DFT results

Calculations on the gas-phase reaction FeCl → Fe + Cl with r2SCAN-D4//PBE0-D3(BJ) (remark: a ground state's spin is unsure) yield a bond dissociation enthalpy at 298 K of 370.2 kJ/mol.

With CCSD(T)//PBE0-D3(BJ), we obtain for the gas-phase reaction BiCl → Bi + Cl (remark: not checked against measurements; spin-orbit coupling is treated only roughly) a bond dissociation enthalpy at 298 K of 280.5 kJ/mol.

Calculations on the gas-phase reaction Nb(NtBu)(OMe)3 → Nb(NtBu)(OMe)2 + OMe with ωB97M(2)//PBE0-D3(BJ) (remark: not checked against measurements) yield a bond dissociation enthalpy at 298 K of 443.5 kJ/mol.

With CCSD(T)//PBE0-D3(BJ), we obtain for the gas-phase reaction PCl2(NH2) → PCl2 + NH2 (remark: not checked against measurements) a bond dissociation enthalpy at 298 K of 334.0 kJ/mol.

Calculations on the gas-phase reaction TaF5(OH2) → TaF5 + H2O with PBE0-D3(BJ) (remark: not checked against measurements) yield a bond dissociation enthalpy at 298 K of 80.8 kJ/mol and an entropy of reaction at 298 K and 1 bar of 129 J/(mol K).

With r2SCAN-D4//PBE0-D3(BJ), we obtain for the gas-phase reaction GaCl2(OCH2CF3) → GaCl2 + OCH2CF3 (remark: not checked against measurements) a bond dissociation enthalpy at 298 K of 343.9 kJ/mol.

With ωB97M(2)//PBE0-D3(BJ), we obtain for the gas-phase reaction InMe2(hmds) → InMe2 + hmds (hmds: bis(trimethylsilyl)amido) (remark: not checked against measurements) a bond dissociation enthalpy at 298 K of 359.7 kJ/mol.

With r2SCAN-D4//PBE0-D3(BJ), we obtain for the gas-phase reaction SiF3(NHtBu) → SiF3 + NHtBu (remark: not checked against measurements) a bond dissociation enthalpy at 298 K of 443.1 kJ/mol.

With ωB97M(2)//PBE0-D3(BJ), we obtain for the gas-phase reaction Lu(OH)3 → Lu(OH)2 + OH (remark: not checked against measurements) a bond dissociation enthalpy at 298 K of 489.4 kJ/mol.

With PBE0-D3(BJ), we obtain for the gas-phase reaction GaCl → Ga + Cl (remark: not checked against measurements) a bond dissociation enthalpy at 298 K of 458.6 kJ/mol and an entropy of reaction at 298 K and 1 bar of 93 J/(mol K).

Calculations on the gas-phase reaction FeCpMe(CO)2 → FeMe(CO)2 + Cp with CCSD(T)//PBE0-D3(BJ) (remark: not checked against measurements; a ground state's spin is unsure; a large T1 diagnostic) yield a bond dissociation enthalpy at 298 K of 440.9 kJ/mol.

With CCSD(T)//PBE0-D3(BJ), we obtain for the gas-phase reaction TiPhCl3 → TiCl3 + Ph (remark: not checked against measurements) a bond dissociation enthalpy at 298 K of 270.0 kJ/mol.

Calculations on the gas-phase reaction ZnCl(NEtMe) → Zn(NEtMe) + Cl with CCSD(T)//PBE0-D3(BJ) yield a bond dissociation enthalpy at 298 K of 452.5 kJ/mol.

With ωB97M-V//PBE0-D3(BJ), we obtain for the gas-phase reaction Mn(nacnac)2 → Mn(nacnac) + nacnac (nacnac: N,N'-dimethyl-2,4-pentanediiminato) (remark: not checked against measurements) a bond dissociation enthalpy at 298 K of 417.2 kJ/mol, a ΔG_rxn at 298 K and 1 bar of 356 kJ/mol, a ΔG_rxn at 500 K and 1 bar of 311 kJ/mol and a ΔG_rxn at 700 K and 1 bar of 267 kJ/mol.

With PBE0-D3(BJ), we obtain for the gas-phase reaction Ta(NMe2)4 → Ta(NMe2)3 + NMe2 (remark: not checked against measurements) a bond dissociation enthalpy at 298 K of 344.6 kJ/mol and an entropy of reaction at 298 K and 1 bar of 180 J/(mol K).

With PBE0-D3(BJ), we obtain for the gas-phase reaction Zr(vinyl)(NMe2)3 → Zr(NMe2)3 + vinyl (remark: not checked against measurements) a bond dissociation enthalpy at 298 K of 334.5 kJ/mol and an entropy of reaction at 298 K and 1 bar of 166 J/(mol K).

Calculations on the gas-phase reaction BH2(iPr) → BH2 + iPr with r2SCAN-D4//PBE0-D3(BJ) (remark: not checked against measurements) yield a bond dissociation enthalpy at 298 K of 378.5 kJ/mol.

With CCSD(T)//PBE0-D3(BJ), we obtain for the gas-phase reaction AuCl → Au + Cl (remark: not checked against measurements) a bond dissociation enthalpy at 298 K of 280.7 kJ/mol.

With r2SCAN-D4//PBE0-D3(BJ), we obtain for the gas-phase reaction InH2(NCO) → InH2 + NCO (remark: not checked against measurements) a bond dissociation enthalpy at 298 K of 381.0 kJ/mol.

With r2SCAN-D4//PBE0-D3(BJ), we obtain for the gas-phase reaction La(allyl)3 → La(allyl)2 + allyl (remark: not checked against measurements) a bond dissociation enthalpy at 298 K of 267.5 kJ/mol.

Calculations on the gas-phase reaction Mn(CO)5 → Mn(CO)4 + CO with PBE0-D3(BJ) (remark: this method missed its lab check; a ground state's spin is unsure) yield a bond dissociation enthalpy at 298 K of 181.1 kJ/mol and an entropy of reaction at 298 K and 1 bar of 163 J/(mol K).

Calculations on the gas-phase reaction AuCl(SMe2) → AuCl + Me2S with PBE0-D3(BJ) (remark: this method missed its lab check) yield a bond dissociation enthalpy at 298 K of 216.5 kJ/mol and an entropy of reaction at 298 K and 1 bar of 150 J/(mol K).

With r2SCAN-D4//PBE0-D3(BJ), we obtain for the gas-phase reaction SnCl3(NHEt) → SnCl3 + NHEt (remark: not checked against measurements) a bond dissociation enthalpy at 298 K of 244.1 kJ/mol.

Calculations on the gas-phase reaction ZrBr(OMe)3 → Zr(OMe)3 + Br with PBE0-D3(BJ) (remark: not checked against measurements) yield a bond dissociation enthalpy at 298 K of 432.4 kJ/mol and an entropy of reaction at 298 K and 1 bar of 151 J/(mol K).